First-principles data

formula, space group, system, functional, remark, result
zircon-type HfSiO4, -, +1% uniaxial strain along [001], DFT-PBEsol, -, strain energy 1.272 meV per atom; longitudinal stress in uniaxial tension (+) or compression (−) 3.862 GPa
Mo6Ni7, R-3m, +2% uniaxial strain along [1-100], PET-OMAD-S (machine-learned potential), -, strain energy 3.879 meV per atom; longitudinal stress in uniaxial tension (+) or compression (−) 5.018 GPa
Ga4BPAs4, Imm2, +2% biaxial strain in the (100) plane, LAK, -, strain energy 9.982 meV per atom; half-trace of the in-plane stress tensor (compression negative) 3.479 GPa
CoAg, "R-3m, rhombohedral", "+1.6% biaxial strain in the (0001) plane, other dimensions held", DFT-PBEsol, -, strain energy 8.293 meV per atom; half-trace of the in-plane stress tensor (compression negative) 5.877 GPa
Ir4AgCu, "Amm2, orthorhombic", -2.4% uniaxial strain along [010], MACE-MPA-0 (machine-learned potential), -, strain energy 5.348 meV per atom; longitudinal stress in uniaxial tension (+) or compression (−) -5.254 GPa
GeSb2Te4, "R3m, rhombohedral", +2.25% shear strain between [1-100] and [0001], BEEF-vdW, -, strain energy 0.425 meV per atom; shear stress 0.178 GPa
brookite (TiO2), -, -0.75% uniaxial strain along [100], PET-MAD-S 1.6+D3(BJ) (machine-learned potential), -, strain energy 0.346 meV per atom; longitudinal stress in uniaxial tension (+) or compression (−) -1.373 GPa
Ag3HfF7, "Cm, monoclinic", -2.4% uniaxial strain along [100], DFT (r2SCAN), -, strain energy 1.055 meV per atom; longitudinal stress in uniaxial tension (+) or compression (−) -0.871 GPa
NdNiAl2, "Cmcm, orthorhombic", -2% uniaxial strain along [001], DFT-PBEsol, "doubtful: the cells may be in different spin or electronic states, so their differences needn't come from the stated change", strain energy -7.816 meV per atom
S, "P21/c, monoclinic", +2% biaxial strain in the (010) plane, PET-OMAD-S+D3(BJ) (machine-learned potential), doubtful: it relaxed to a cell whose proportions differ from the given one's by over 8%, strain energy 1.339 meV per atom; half-trace of the in-plane stress tensor (compression negative) 0.481 GPa
MgBe3Ge4P8, "C2, monoclinic", "-2.25% biaxial strain in the (001) plane, other dimensions held", DFT (r2SCAN), doubtful: two programs disagree under PBEsol, strain energy 13.39 meV per atom
ZnIn2Se4, "R3m, rhombohedral", +3% biaxial strain in the (0001) plane, vdW-DF2, -, strain energy 12.17 meV per atom; half-trace of the in-plane stress tensor (compression negative) 2.084 GPa
Au, Fm-3m, +1.2% uniaxial strain along [110], DFT-PBEsol, "doubtful: the k-mesh, or the interpolation on it, may be too coarse", strain energy -0.760 meV per atom; longitudinal stress in uniaxial tension (+) or compression (−) -0.414 GPa
Cu4ZnHgSn2Se6Te2, Cm, -1.5% uniaxial strain along [010], PET-OMAD-S (machine-learned potential), -, strain energy 0.926 meV per atom; longitudinal stress in uniaxial tension (+) or compression (−) -0.800 GPa
Ti4Ru6Bi2SbAs, "Cm, monoclinic", "-3% biaxial strain in the (001) plane, other dimensions held", DFT-PBEsol, -, strain energy 44.84 meV per atom; half-trace of the in-plane stress tensor (compression negative) -15.09 GPa
BiZnPTe, "R-3m, rhombohedral", -0.5% biaxial strain in the (0001) plane, r2SCAN+D3(BJ), -, strain energy 0.485 meV per atom; half-trace of the in-plane stress tensor (compression negative) -0.573 GPa